HF₂⁻-induced Si–Si cleavage of Si(SiH₃)₂(OH)-SiH₃ in water (cluster model for Si), associative pathway, 2 additional explicit waters, etchant concentration 1 mol/L by ωB97M-V/SMD//B3LYP-D4 (remark: this method missed its lab check; in ωB97M-V/SMD it lies below a neighboring minimum, so is no barrier from that side) => G(TS3, H transfer) − G(isolated reactants) at 25 °C 61.9 kJ mol⁻¹
aqueous [Fe(HP2O7)(OH)(H2O)3]⁻, octahedral, sextet, ligand bound by 2 phosphoryl O, protonated at phosphoryl O; ligand, in any protonation state: pyrophosphate by ωB97M-V/SMD//B3LYP-D4 with no outer waters => lowest Wiberg bond order from Fe to the ligand's phosphoryl O 0.30, highest Wiberg bond order from Fe to the ligand's phosphoryl O 0.38, Fe–OH Wiberg bond index 0.59, Fe–Ow Wiberg bond index (min) 0.16, maximum iron–water bond order (Wiberg) 0.18
α-cristobalite SiO₂(101) slab with single (Q3) silanols at a coverage of 4.9 nm⁻², O atom (in a molecule with no bond to the surface; bonded to C and Si; one of 2 alike) of intact adsorbed (3-aminopropyl)triethoxysilane, surface coverage 0.61 nm⁻² by r²SCAN ΔSCF on r²SCAN+rVV10 geometries (remark: not checked against measurements) => core-level O 1s binding-energy shift (relative to O bonded to C and Si in gaseous APTES) 0.10 eV, initial-state part of the O 1s shift (relative to O bonded to C and Si in gaseous APTES) 0.71 eV, final-state (screening) part of the O 1s shift (relative to O bonded to C and Si in gaseous APTES) -0.61 eV
the reaction 33/2 Mo(s) + MoCp(CO)2(NO)(g) → 7 Mo2C(s) + Mo2N(s) + 3/2 MoO2(s) + 5/2 H2(g) by optB88-vdW//rev-vdW-DF2 (remark: this method missed its lab check, putting depositions too far uphill) => reaction energy (electronic) -10.86 eV, ΔG at 200 °C with each gas at 1 bar -11.73 eV, ΔG at 300 °C with each gas at 1 bar -11.75 eV, ΔG at 400 °C with each gas at 1 bar -11.79 eV
the gas-phase dissociation GeMe2(NMe2)⁻ → GeMe2⁻ + NMe2 by ωB97M-V//ωB97X-D3(BJ) (remark: not checked against measurements) => ΔE_diss(0 K) 2.80 eV
acetylacetone (enol) adsorbed on bare rutile SnO2(110), molecularly adsorbed at 0.78 per nm² by ωB97M-V//r²SCAN+rVV10 (remark: depends on the slab's thickness; at best metastable, as a reacted form is lower in r2SCAN+rVV10) => E_slab+ads − E_slab − E_ads,free -2.37 eV
clean copper (111) surface, reaction [C4H9S]* + Hf(NEtMe)4 → NEtMe* + [C4H9S]Hf(NEtMe)3* (Hf(NEtMe)4 = tetrakis(ethylmethylamido)hafnium) at a full inhibitor layer of butanethiol (bound by BuSH → C4H9S* + ½ H2; 6.1 per nm²), less one molecule per cell,, cell footprint 1.48 nm², gas pressure set to 10 Pa by transition-state theory on rev-vdW-DF2//r²SCAN+rVV10 (remark: not checked against measurements; a higher saddle may lie on the way; a surface atom is drawn up, over an unknown barrier; an inhibitor lifts off the surface, over an unknown barrier; an unconfirmed saddle; with estimated vibrations) => log10 of the surface reaction rate constant relative to the adsorbed state, k in s⁻¹, T = 250 °C -7.5
gaseous Co(OMe), name: methoxocobalt by ωB97M-V//ωB97X-D3(BJ) => Co 4s weight in the excess-electron MO of the relaxed anion 70 %, O 2p weight in the excess-electron MO of the relaxed anion 7 %, share of the attached electron's orbital in the relaxed anion not accounted for by the isolated atoms' occupied shells 18 %, RMS radius of the excess-electron orbital in the relaxed anion 2.1 Å
CH2C adsorbed on Ni-terminated δ-Ni2Si(100) (axes b < a < c) by rev-vdW-DF2 => shortest C-Ni distance (adsorbate C, surface Ni) 1.90 Å, shortest C-Si distance (adsorbate C, surface Si) 1.92 Å, d_C–C of the adsorbed species 1.41 Å, C-H bond length of the adsorbed species 1.09 Å
GaAs, Rh atom occupying a Ga lattice site by r²SCAN with HSE06 band edges (remark: spin-orbit coupling matters here, and is left out; less sure for a partly filled d or f shell) => (0/1+) level relative to the valence band maximum 0.46 eV, (0/1+) level's depth below the conduction band minimum 0.89 eV, (1-/0) level relative to the valence band maximum 0.87 eV, (1-/0) level's depth below the conduction band minimum 0.48 eV
monoclinic HfO2 in P21/c, interstitial Ru, charge +2, spin 1, about Ci symmetry, nucleus: Ru with 4 O at 2.00 Å and 2 Hf at 2.56 to 2.57 Å, part of the defect and with the most spin by PBEsol on HSE06 geometries (remark: not checked against measurements; the ground state is unsure) => ¹⁰¹Ru quadrupole coupling constant CQ 192 MHz
H/Ge(110) surface, H-covered everywhere but the reaction site, reaction SbH3(g) → SbH2* + H* (dissociative adsorption) at two bonded surface atoms (bare Ge and bare Ge), 1.36 nm² simulation cell by HSE06-D3(BJ)//r²SCAN+rVV10 with a CCSD(T) cluster correction (remark: r2SCAN+rVV10 missed its lab check on barriers) => energy barrier measured from the adsorbed state 0.70 eV, ΔETS with reactants at infinite separation as reference -0.08 eV, activation energy of the reverse reaction 2.18 eV